Formula	Space group	Method	Remark	Result
ScBiTe3	R3m, rhombohedral	PET-OMAD-S+D3(BJ) (machine-learned potential)	-	VRH shear modulus G 26.61 GPa; E_Hill 67.14 GPa; C11 76.63 GPa; C12 24.64 GPa; C13 34.81 GPa; C33 82.55 GPa
Ti3Fe5RuSiGe2	Cm	PBEsol	-	VRH shear modulus G 138.9 GPa; E_Hill 349.7 GPa; highest Gamma-point phonon wavenumber of the calculated cell 380.2 1/cm; Ti3Fe5RuSi3–Ti3Fe5RuGe3 mixing energy (Imm2 endmembers as reference) 1.576 meV/atom; isotropic Poisson ratio (VRH) 0.258; polycrystalline longitudinal sound velocity 7.236 km/s
ZrMoO5	C2/c, monoclinic	PBEsol	-	VRH shear modulus G 21.02 GPa; E_Hill 52.76 GPa; isotropic Poisson ratio (VRH) 0.255; polycrystalline longitudinal sound velocity 4.171 km/s; transverse elastic wave velocity in the polycrystal 2.392 km/s; Debye temperature ΘD from the average sound velocity 306.2 K
La2CuSi	R3m, rhombohedral	PET-OMAD-S (machine-learned potential)	doubtful: it relaxed to a cell whose proportions differ from the given one's by over 8%	VRH shear modulus G 28.82 GPa; E_Hill 74.73 GPa; C11 123.7 GPa; C12 50.09 GPa; C13 39.89 GPa; C33 70.01 GPa
Ru2Rh2Co3	R3m, rhombohedral	PET-OMat-S (machine-learned potential)	-	VRH shear modulus G 121.6 GPa; E_Hill 302.8 GPa; C11 406.0 GPa; C12 121.9 GPa; C13 83.33 GPa; C33 397.3 GPa
Zr5C4N	Immm	PET-OMat-S (machine-learned potential)	-	VRH shear modulus G 159.1 GPa; E_Hill 383.8 GPa; isotropic Poisson ratio (VRH) 0.206; polycrystalline longitudinal sound velocity 8.024 km/s; transverse elastic wave velocity in the polycrystal 4.881 km/s; Debye temperature ΘD from the average sound velocity 684.8 K
In2AlAs3	C2, monoclinic	PET-OMAD-S (machine-learned potential)	-	VRH shear modulus G 27.30 GPa; E_Hill 70.71 GPa; isotropic Poisson ratio (VRH) 0.295; empirically estimated Vickers hardness 4.122 GPa
RbKMgSnTe4	I222, orthorhombic	SevenNet-l3i5 (machine-learned potential)	-	VRH shear modulus G 6.16 GPa; E_Hill 16.45 GPa; highest Gamma-point phonon wavenumber of the calculated cell 212.2 1/cm; K2MgSnTe4–Rb2MgSnTe4 mixing energy (I-42m endmembers as reference) 1.964 meV/atom; isotropic Poisson ratio (VRH) 0.336; polycrystalline longitudinal sound velocity 2.380 km/s
LN-type zinc metatitanate	-	rigid-ion Morse (force field)	-	VRH shear modulus G 105.3 GPa; E_Hill 269.4 GPa; C11 355.9 GPa; C12 132.4 GPa; C13 122.1 GPa; C33 359.6 GPa
Hf6AlInP2	Amm2, orthorhombic	MACE-MPA-0 (machine-learned potential)	-	VRH shear modulus G 42.17 GPa; E_Hill 112.2 GPa; highest Gamma-point phonon wavenumber of the calculated cell 379.3 1/cm; Hf3AlP–Hf3InP mixing energy (Cmcm endmembers as reference) -1.620 meV/atom; isotropic Poisson ratio (VRH) 0.330; polycrystalline longitudinal sound velocity 3.977 km/s
CaY2InN	P4/mmm, tetragonal	PET-OMAD-S (machine-learned potential)	-	VRH shear modulus G 57.90 GPa; E_Hill 139.1 GPa; C11 153.4 GPa; C12 53.87 GPa; C13 40.48 GPa; C33 128.0 GPa
Zr2Ni2InSb	I-42d, tetragonal	PET-OMat-S (machine-learned potential)	-	VRH shear modulus G 68.33 GPa; E_Hill 169.3 GPa; C11 219.5 GPa; C12 53.83 GPa; C13 52.61 GPa; C33 214.4 GPa